Relaxed structures from a DFT study of O on S's site in free-standing monolayer WSSe (Janus 2H)

They can include metastable forms and reference structures, such as a clean host or a free molecule. Learned potentials proposed many of the starting structures, and made any amorphous part.

A slab (OS35Se36W36, charge +1, net moment 1 μB), relaxed in HSE06:
108
Lattice="19.3317 0 0 -9.6658 16.7417 0 0 0 19" pbc="T T F"
Se -0.001 1.858 7.782
Se 3.222 1.874 7.937
Se 16.111 1.87 7.932
Se -1.621 4.647 7.933
Se 1.624 4.642 7.937
Se -8.062 15.803 7.934
Se 8.065 15.806 7.932
Se 6.446 1.862 7.978
Se 9.664 1.861 7.99
Se 12.889 1.865 7.977
Se 11.277 4.65 7.992
Se 4.838 4.652 7.975
Se 8.057 4.654 7.994
Se 14.49 4.653 7.972
Se -3.222 7.437 7.977
Se -0.002 7.442 7.962
Se 3.225 7.44 7.979
Se 6.449 7.44 7.994
Se 9.664 7.439 7.999
Se 12.886 7.443 7.992
Se -4.837 10.228 7.99
Se -1.612 10.232 7.984
Se 1.615 10.229 7.985
Se 4.834 10.228 7.991
Se 8.055 10.23 7.992
Se 11.279 10.227 7.993
Se -6.447 13.022 7.978
Se -3.22 13.018 7.984
Se -0.002 13.019 7.986
Se 3.223 13.021 7.983
Se 6.45 13.018 7.978
Se 9.664 13.011 7.972
Se -4.832 15.808 7.962
Se -1.61 15.814 7.984
Se 1.613 15.811 7.983
Se 4.83 15.808 7.962
W 3.203 0.015 9.632
W 16.127 0.009 9.631
W 0.004 0.076 9.573
W 1.533 2.744 9.578
W -1.542 2.754 9.573
W 0.004 5.555 9.632
W 6.428 0 9.669
W 12.898 0.007 9.668
W 4.821 2.788 9.659
W 8.049 2.794 9.682
W 11.28 2.787 9.681
W 14.524 2.789 9.656
W 3.215 5.57 9.66
W 6.435 5.574 9.684
W 9.672 5.576 9.69
W 12.892 5.582 9.681
W 16.113 5.56 9.657
W -4.824 8.362 9.682
W -1.608 8.364 9.669
W 1.604 8.356 9.67
W 4.834 8.362 9.683
W 8.054 8.377 9.691
W 11.274 8.368 9.69
W -6.446 11.171 9.682
W -3.227 11.157 9.68
W 0.004 11.155 9.678
W 3.223 11.165 9.68
W 6.443 11.164 9.682
W 9.67 11.163 9.682
W 1.61 13.95 9.677
W -4.836 13.955 9.669
W -1.613 13.957 9.678
W 4.845 13.955 9.668
W 8.067 13.973 9.657
W 11.261 13.963 9.657
W 0.006 16.739 9.68
O -0.004 1.857 10.615
S -1.58 4.582 11.15
S 3.146 1.869 11.151
S 6.423 1.858 11.198
S 9.664 1.857 11.207
S 12.915 1.864 11.195
S 16.19 1.865 11.151
S 1.581 4.578 11.151
S 4.812 4.637 11.197
S 8.05 4.649 11.213
S 11.287 4.644 11.213
S 14.515 4.637 11.194
S -3.207 7.415 11.197
S -0.004 7.404 11.183
S 3.21 7.422 11.199
S 6.441 7.435 11.213
S 9.664 7.438 11.218
S 12.895 7.439 11.212
S -4.835 10.228 11.207
S -1.61 10.223 11.202
S 1.613 10.218 11.201
S 4.83 10.229 11.208
S 8.055 10.242 11.213
S 11.28 10.236 11.212
S -6.457 13.046 11.197
S -3.227 13.024 11.201
S -0.002 13.019 11.204
S 3.231 13.031 11.202
S 6.461 13.041 11.196
S 9.664 13.04 11.195
S -4.865 15.825 11.183
S -1.62 15.819 11.201
S 1.625 15.813 11.201
S 4.861 15.827 11.181
S -8.098 15.871 11.15
S 8.1 15.878 11.151
